Q: What does DFT-PBE give for tungsten trisulphide (WS3) (P6/mmm) (under 2 GPa pressure)?
A: The electronic DOS in a window of about ±0.4 eV centered on the Fermi energy is 0.538 states/eV per atom.

Q: What does PBE+U give for CaCo2C2O7 (R32)?
A: The atomic volume is 15 Å^3/atom.

Task: estimate the DFT-r2SCAN result for SnSiGeO6 (P1) (-4.5% equibiaxial strain in (001)).
Answer: a-axis length 4.662 Å, unit-cell parameter b 4.952 Å, cell parameter along the c axis 5.883 Å, density 4.341 g cm⁻³, mean nearest-neighbour (NN) spacing 1.695 Å and min. Ge–1NN distance 1.730 Å

When PtCu (hongshiite, R-3m) is measured, the density is 15.75 g/cm³.
Task: estimate the DFT-PBE result for PtCu (P4/mmm).
Answer: density 15.46 g cm⁻³, mean nearest-neighbour (NN) spacing 2.671 Å, a-axis length 2.761 Å, cell parameter along the c axis 3.644 Å and minimum distance from Pt to any other atom 2.671 Å

Task: estimate the DFT-PBEsol result for TaPb2FeO6 (Pmna) (remark: not the ground state).
Answer: atomic volume 13 Å^3/atom

Task: estimate the DFT-PBE result for IrPtGe2 (Pmc21) (-2.4% biaxial strain in the (010) plane).
Answer: a-axis length 3.635 Å, unit-cell parameter b 6.442 Å, cell parameter along the c axis 5.471 Å, density 13.81 g cm⁻³, mean nearest-neighbour (NN) spacing 2.480 Å and min. Ge–1NN distance 2.473 Å

Task: estimate the PBE+D3(BJ) result for B4Al4NP7 (Cm).
Answer: formation energy per atom -0.2 eV/atom

Q: What does DFT-PBEsol give for VCoSi (F-43m)?
A: The direction-averaged hole mass mh (harmonic mean) is 0.670 m0.

Task: estimate the HSE06@PBE result for Ge3Si3N8 (Pm) (-1.6% biaxial strain in the (001) plane).
Answer: calculated electronic band gap 5.1 eV

Task: estimate the DFT-PBEsol result for ZrSiN2O (Cc) (on the lattice of GeSiN2O).
Answer: electron band mass 1.63 m0

Q: What does DFT-r2SCAN give for Ge2ZrTiO6 (P4mm)?
A: The density is 4.808 g cm⁻³, the mean nearest-neighbour (NN) spacing is 1.977 Å, the a-axis length is 3.861 Å, the cell parameter along the c axis is 8.810 Å and the ⟨d⟩ from the Ge site to its 4 NNs is 2.234 Å.

Q: What does revPBE give for ordered Ge0.5Sn0.5O2 (F-43m)?
A: The calculated smallest direct gap is 1.037 eV.

Q: What does DFT-PBEsol give for AlGaInSb3 (P3m1)?
A: The atomic volume is 31 Å^3/atom.

Task: estimate the DFT-PBE result for GaAlLa2O6 (R-3) (under 15 GPa pressure).
Answer: atomic volume 11 Å^3/atom

As measured, SiC (P63mc) has a band gap of 3.3 eV (4H, approximate).
Q: What does HSEsol give for 4H-carborundum?
A: The calculated electronic band gap is 3.1 eV.

Q: What does DFT-PBE give for aluminium niobate (AlNbO4) (Imm2)?
A: The atomic volume is 17 Å^3/atom.